tetragonal Sc$_3$PtNi$_2$ [P4/mmm, no. 123], Lu atom occupying a Sc lattice site (8-fold site), 1 in 12 by r²SCAN => lattice parameter along the a axis 3.215 angstrom, unit-cell edge length c 9.570 angstrom, mean distance between the dopant and its 8 nearest neighbours 2.818 angstrom, ΔV$_{atom}$/V$_{atom}$ 0.983 %
Yb4Rh7Sb6 [Im-3m], Co substituting for Rh (6-fold site), 1 in 14 by r²SCAN => lattice parameter along the a axis 8.724 angstrom, mean distance between the dopant and its 6 nearest neighbours 2.786 angstrom, ΔV$_{atom}$/V$_{atom}$ 0.185 %
tetragonal HfTa$_4$Si$_3$ [I4/mcm, no. 140] by r²SCAN => lattice parameter along the a axis 10.08 angstrom, unit-cell edge length c 5.077 angstrom, calculated density 12.71 g/cm3, nearest-neighbor distance averaged over all atoms 2.614 angstrom, smallest interatomic separation 2.539 angstrom
Sc4PdCu2Ga [R-3m] by r²SCAN => lattice parameter along the a axis 4.636 angstrom, unit-cell edge length c 22.77 angstrom, calculated density 5.679 g/cm3, nearest-neighbor distance averaged over all atoms 2.818 angstrom, smallest interatomic separation 2.807 angstrom
Ta2BP [P63/mmc] by r²SCAN => lattice parameter along the a axis 3.336 angstrom, unit-cell edge length c 11.59 angstrom, calculated density 12.00 g/cm3, nearest-neighbor distance averaged over all atoms 2.347 angstrom, smallest interatomic separation 2.276 angstrom
rhombohedral Ag$_2$RuBr$_6$ [R$\bar{3}$, no. 148] by rVV10 => lattice parameter along the a axis 6.968 angstrom, unit-cell edge length c 17.11 angstrom, calculated density 5.512 g/cm3, nearest-neighbor distance averaged over all atoms 2.606 angstrom, mean layer spacing 5.704 angstrom
In4HgSeTe2 [P2/m] by r²SCAN => lattice parameter along the a axis 7.234 angstrom, length of lattice vector b 4.365 angstrom, unit-cell edge length c 7.624 angstrom
hexagonal Zr$_4$ZnInC$_2$ [P$\bar{6}$m2, no. 187], Cd atom occupying a Zn lattice site, 1 in 4 by r²SCAN => lattice parameter along the a axis 3.340 angstrom, unit-cell edge length c 14.85 angstrom, mean distance between the dopant and its 12 nearest neighbours 3.214 angstrom, ΔV$_{atom}$/V$_{atom}$ 0.965 %
triclinic Al2Te2ClI [P1] by HSE06+D3 => lattice parameter along the a axis 4.089 angstrom, length of lattice vector b 6.707 angstrom, unit-cell edge length c 8.238 angstrom, calculated density 3.579 g/cm3, nearest-neighbor distance averaged over all atoms 2.412 angstrom, mean nearest-neighbour (NN) separation for chlorine 2.102 angstrom
PtAgF4 [Fmmm], Cd substituting for Ag, 1 in 4 by GGA-PBEsol => lattice parameter along the a axis 7.980 angstrom, length of lattice vector b 8.038 angstrom, unit-cell edge length c 10.44 angstrom, mean distance between the dopant and its 8 nearest neighbours 2.343 angstrom, ΔV$_{atom}$/V$_{atom}$ -0.786 %
Sr2Sc2Bi2S [I4/mmm] by r²SCAN => lattice parameter along the a axis 4.914 angstrom, unit-cell edge length c 17.09 angstrom
hexagonal Co$_7$Pd [P$\bar{6}$m2, no. 187] by GGA-PBEsol => lattice parameter along the a axis 5.017 angstrom, unit-cell edge length c 4.027 angstrom
tetragonal Ta$_2$Co [I4/mcm, no. 140], Fe atom occupying a Co lattice site, 1 in 8 by r²SCAN => lattice parameter along the a axis 6.071 angstrom, unit-cell edge length c 4.985 angstrom, mean distance between the dopant and its 10 nearest neighbours 2.573 angstrom, ΔV$_{atom}$/V$_{atom}$ 0.118 %
C49-titanium disilicide, Mo atom occupying a Si lattice site (12-fold site), 12.5% Mo by r²SCAN => lattice parameter along the a axis 3.705 angstrom, length of lattice vector b 12.82 angstrom, unit-cell edge length c 3.676 angstrom, mean distance between the dopant and its 12 nearest neighbours 2.746 angstrom, ΔV$_{atom}$/V$_{atom}$ 2.610 %
orthorhombic Mn$_3$Fe$_3$Ga$_2$ [Pmmm, no. 47] by GGA-PBEsol => lattice parameter along the a axis 3.353 angstrom, length of lattice vector b 3.696 angstrom, unit-cell edge length c 7.460 angstrom
tetragonal NpIr$_2$Si$_2$ [P4/nmm, no. 129] by GGA-PBEsol (remark: not the ground state) => lattice parameter along the a axis 4.081 angstrom, unit-cell edge length c 9.812 angstrom, calculated density 13.77 g/cm3, nearest-neighbor distance averaged over all atoms 2.522 angstrom, smallest interatomic separation 2.351 angstrom
monoclinic ordered Sn$_{0.4}$Ge$_{0.3}$Si$_{0.3}$ [Cm, no. 8] by r²SCAN => lattice parameter along the a axis 7.290 angstrom, length of lattice vector b 4.216 angstrom, unit-cell edge length c 17.50 angstrom
cubic Ba$_2$HfMoO$_6$ [Fm$\bar{3}$m, no. 225], Cs atom occupying a Ba lattice site, 1 in 8 by r²SCAN => lattice parameter along the a axis 8.241 angstrom, mean distance between the dopant and its 12 nearest neighbours 2.996 angstrom, ΔV$_{atom}$/V$_{atom}$ -0.111 %
BaScAuSe3 [Cmcm], La substituting for Ba, 1 in 6 by r²SCAN => lattice parameter along the a axis 4.156 angstrom, length of lattice vector b 13.92 angstrom, unit-cell edge length c 10.44 angstrom, mean distance between the dopant and its 10 nearest neighbours 3.345 angstrom, ΔV$_{atom}$/V$_{atom}$ -1.184 %
tetragonal Mg$_2$TiO$_4$ (magnesium orthotitanate) [P4$_1$22, no. 91], Mo atom occupying a Ti lattice site, 1 in 4 by r²SCAN => lattice parameter along the a axis 5.983 angstrom, unit-cell edge length c 8.468 angstrom, mean distance between the dopant and its 6 nearest neighbours 2.041 angstrom, ΔV$_{atom}$/V$_{atom}$ 1.203 %
rhombohedral Sc$_3$VO$_6$ [R$\bar{3}$, no. 148] by r²SCAN => lattice parameter along the a axis 8.815 angstrom, unit-cell edge length c 10.22 angstrom
SrAl2As2 [R-3m], In substituting for Al, 1 in 14 by r²SCAN => lattice parameter along the a axis 4.060 angstrom, unit-cell edge length c 26.32 angstrom, mean distance between the dopant and its 4 nearest neighbours 2.686 angstrom, ΔV$_{atom}$/V$_{atom}$ 1.018 %
Y2PdGa7 [C222], Hf substituting for Y, 1 in 6 by r²SCAN => lattice parameter along the a axis 5.860 angstrom, length of lattice vector b 5.873 angstrom, unit-cell edge length c 10.68 angstrom, mean distance between the dopant and its 16 nearest neighbours 3.270 angstrom, ΔV$_{atom}$/V$_{atom}$ -1.089 %
tetragonal ordered Ga$_{0.25}$Al$_{0.75}$N [I$\bar{4}$2m, no. 121], O atom occupying a N lattice site, 1 in 20 by r²SCAN => lattice parameter along the a axis 4.401 angstrom, unit-cell edge length c 8.820 angstrom, mean distance between the dopant and its 4 nearest neighbours 1.978 angstrom, ΔV$_{atom}$/V$_{atom}$ 0.177 %